Simulation summary

gas-phase reaction NH2I → NH2 + I
functional: PBE0-D3(BJ)
reactant N-I distance to the leaving group: 2.058 Å
total WMBO to the leaving ligand: 0.98
relaxed force constant of the bond that breaks: 242 N/m
sum of Bader atomic charges over the leaving ligand in the reactant: 0.24 e
vertical bond dissociation energy, electronic energy only: 219 kJ/mol

gas-phase dissociative electron attachment e⁻ + Nb(NEt2)3 → Nb(NEt2)2⁻ + NEt2
functional: B2GP-PLYP-D3(BJ)//ωB97X-D3(BJ)
remark: not checked against measurements; spin-contaminated
0 K thermochemical threshold energy: 3.34 eV

the reaction SiHCH3* → CH3* + SiH* on Ni(111)
functional: RPBE//rev-vdW-DF2
remark: not checked against measurements
energy of reaction with all species adsorbed separately: 0.75 eV

amorphous 5:1:3 indium-gallium-zinc oxide, O atom (bonded to 1 In, 1 Ga and 2 Zn; 3.94 Å from the defect) at interstitial H (charge +1; as a hydroxyl; nearest metals Zn at 2.3 Å, In at 2.6 Å, In at 2.7 Å, In at 2.8 Å and In at 2.9 Å)
functional: DFT-r2SCAN
remark: such values missed their lab check; a learned potential made the glass; the sign means little, as η is near 1
¹⁷O quadrupolar coupling constant C_Q: -2.11 MHz
electric field gradient asymmetry parameter: 0.96

gaseous InBr3(NHMe2), name: tribromo(dimethylamine)indium
functional: ωB97M-V//ωB97X-D3(BJ)
weight of In-centered 5s orbitals in the relaxed anion's excess-electron orbital: 41 %
weight of Br-centered 4p orbitals in the relaxed anion's excess-electron orbital: 39 %
weight of In-centered 5p orbitals in the relaxed anion's excess-electron orbital: 13 %
proportion of the additional electron's orbital in the relaxed negative ion not described by the free atoms' occupied shells: 4 %
rms radius of the added electron's orbital at the anion equilibrium geometry: 2.5 Å

wurtzite GaN in P63mc, Pd on Ga's site, net spin 3 μB at charge 0 and 2 μB at charge -1
functional: HSE06 + one-dimensional multiphonon theory
remark: other routes probably dominate; such values missed their lab check badly, and real capture can be far faster
direct multiphonon-emission cross section for valence-band hole capture at room temperature, q = -1: 3.4e-23 cm²
direct multiphonon-emission cross section for valence-band hole capture at 150 K, q = -1: 1.3e-23 cm²
direct multiphonon-emission cross section for valence-band hole capture at 450 K, q = -1: 2e-22 cm²
nonradiative hole capture coefficient at room temperature, direct multiphonon emission, for a centre initially in charge state -1: 3.5e-16 cm³/s
activation energy of the hole capture cross section near 300 K for charge state -1: 0.08 eV

unimolecular gas-phase decomposition of C3F8 to C2F5 + CF3, parent molecule: octafluoropropane
functional: r2SCAN-D4//ωB97X-D3(BJ)
remark: not checked against measurements
0 K bond dissociation energy: 3.59 eV

intermediate of the gas-phase ligand exchange Mo(N(CH3)2)4 + Al(CH3)2Cl → Mo(N(CH3)2)3Cl + Al(N(CH3)2)(CH3)2, singlet spin state, old bonds retained alongside the new
functional: r2SCAN-D4//ωB97X-D3(BJ)
remark: not checked against measurements
enthalpy minus the summed enthalpies of the isolated reactants, all at 298 K: -120.8 kJ/mol

bare (0001) surface of α-Al2O3, Si atom (bonded to 3 O of the surface) of reacted SiF2 (split into Si (on O) and 2 × F (on Al)), coverage 0.73 × 10¹⁴ cm⁻²
functional: r2SCAN on r2SCAN+rVV10 geometries
remark: other products may be lower
Bader charge on Si in the ground state: 1.70 e
Q_Bader of Si (final state, incl. core-hole charge): 1.98 e
Bader electron gain ΔN of the adsorbate in response to core ionization (overestimates the transferred charge): 0.66

aqueous oxidation of the Si-Si bond of Si(AsH2)(SiH3)(OH)-SiH3 (a cluster model of silicon with arsenic) by H2O2, 3 extra explicit H2O, [etchant] = 1 M, multistep oxidation pathway
functional: PBE0-D3(BJ)/SMD//B3LYP-D4
remark: this method missed its lab check
Gibbs energy of activation at 25 °C taken as the largest increase from the reactants or any preceding minimum: 96.6 kJ/mol
log10 k (Eyring, per bond, k in s⁻¹, 25 °C, 1 M etchant): -4.1

CH3CHCHC(ads) on Ru(0001)
functional: optB88-vdW//rev-vdW-DF2
remark: the same calculation in rev-vdW-DF2 missed its lab check
ΔE_form (ref. CH4(g) and H2(g)): 2.77 eV

magnesium monoxide in Fm-3m, cubic, Tc_{Mg} defect, lowest-energy configuration for each charge state
functional: DFT-r2SCAN
remark: not checked against measurements
V_rel (q = +2, EF = VBM): 5.7 Å^3
relaxation volume in charge state +2 with the Fermi level at the conduction band minimum: 25.3 Å^3